Computed values

## amorphous InGaZnO4 of low density (4.75 g/cm³), O atom (bonded to 1 In, 1 Ga and 2 Zn; 3.78 Å from the defect) at an O vacancy holding one H (charge +1; as H on metal; the missing O was bonded to 2 In, 1 Ga and 1 Zn; nearest metals Zn at 2.1 Å, Ga at 2.2 Å, In at 2.6 Å, In at 2.7 Å and Ga at 3.3 Å)
DFT-r2SCAN results
remark: not checked against measurements; a learned potential made the glass; without the cell's charged background, about 0.2 eV higher per unit of positive charge; with the core hole its sign may differ
initial-state O 1s core-level shift (CLS) from the mean O binding energy in the defect-free film: 0.10 eV
change in the atom's initial-state O 1s binding energy on introducing the defect: 0.07 eV